Simulation summary

Task: estimate the DFT-r2SCAN result for crystalline InAlP$_2$ (P-4m2) with 6.8×10²⁰ cm⁻³ of Be impurities at 6.25% In-site occupancy (ordered alloy, periodic array of neutral dopants, at the undoped r2SCAN lattice, no spin-orbit coupling) (remark: the same calculation in HSE06 missed its lab check).
Answer: m$_{opt}$ (pristine host, rigid-band model, equal hole density) 0.661 m_0 and unscreened plasmon energy of the undoped host at matched hole density in the rigid-band approximation (RBA) 1.19 eV

Q: What does LAK on r²SCAN geometries give for heavily beryllium-doped BAs (F-43m, 1.1×10²¹ dopant atoms/cm³ on 3.12% of the boron sites) (periodic array of neutral dopants, at the undoped r2SCAN lattice, no spin-orbit coupling) (remark: the same calculation in HSE06 missed its lab check)?
A: The m$_{opt}$ (pristine host, rigid-band model, equal hole density) is 0.357 m_0 and the unscreened plasmon energy of the undoped host at matched hole density in the rigid-band approximation (RBA) is 2.10 eV.

Task: estimate the TASK on r²SCAN geometries result for GaAlAs2 (P-4m2) with S on 3.12% of the As sites (6.8×10²⁰ cm⁻³) (ordered alloy, periodic array of neutral dopants, at the undoped r2SCAN lattice, no spin-orbit coupling) (remark: the same calculation in HSE06 missed its lab check; the sampled k-points may miss some valleys).
Answer: optical effective mass m*$_{opt}$ of the dopant-free host with as many extra electrons and a uniform neutralizing background 0.337 m_0 and intraband plasma frequency of the pure host at equal electron doping with a homogeneous neutralizing background 1.67 eV

Task: estimate the r²SCAN on r²SCAN+rVV10 geometries result for 2H-MoTe$_2$:V (P63/mmc, [V] = 4.1×10²⁰ cm⁻³, 3.12% of Mo sites) (bulk layered crystal, periodic array of neutral dopants, at the undoped r2SCAN+rVV10 lattice, no spin-orbit coupling) (remark: the same calculation in HSE06 missed its lab check; the sampled k-points may miss some valleys).
Answer: optical effective mass for the same hole doping modelled by a uniform neutralising background instead of dopants 1.33 m_0 and unscreened plasmon energy of the undoped host at matched hole density in a homogeneous neutralizing background 0.647 eV

Q: What does LAK on r²SCAN geometries give for Sb-site-doped AlSb (F-43m) with 5.4×10²⁰ C atoms per cm³ (3.12% of that sublattice) (periodic array of neutral dopants, at the undoped r2SCAN+rVV10 lattice, no spin-orbit coupling) (remark: the same calculation in HSE06 missed its lab check)?
A: The m$_{opt}$ (pristine host, rigid-band model, equal hole density) is 0.421 m_0 and the unscreened plasmon energy of the undoped host at matched hole density in the rigid-band approximation (RBA) is 1.32 eV.

Q: What does LAK on r²SCAN geometries give for anatase TiO$_2$ (I41/amd) with F at 1.56% of the O positions and a dopant density of 9.1 × 10²⁰ /cm³ (periodic array of neutral dopants, at the undoped r2SCAN lattice, no spin-orbit coupling) (remark: the same calculation in HSE06 missed its lab check)?
A: The electron effective mass from the plasma frequency (undoped host, rigid bands, same n) is 0.905 m_0 and the bare plasma energy for the same number of electrons in the rigid bands of the undoped host is 1.18 eV.

Q: What does HSE06 on r²SCAN geometries give for cubic SrTiO$_3$ (Pm-3m) doped with H on 4.17% of the O sites (2.1×10²¹ cm⁻³) (periodic array of neutral dopants, at the undoped r2SCAN lattice, no spin-orbit coupling) (remark: this method missed its lab check)?
A: The electron effective mass from the plasma frequency (undoped host, rigid bands, same n) is 0.729 m_0 and the bare plasma energy for the same number of electrons in the rigid bands of the undoped host is 1.99 eV.

Task: estimate the TASK on r²SCAN geometries result for Si-site-doped SiGe (F-43m) with 7.3×10²⁰ Zn atoms per cm³ (3.12% of that sublattice) (ordered alloy, periodic array of neutral dopants, at the undoped r2SCAN lattice, no spin-orbit coupling) (remark: the same calculation in HSE06 missed its lab check).
Answer: m$_{opt}$ (pristine host, rigid-band model, equal hole density) 0.321 m_0 and unscreened plasmon energy of the undoped host at matched hole density in the rigid-band approximation (RBA) 2.51 eV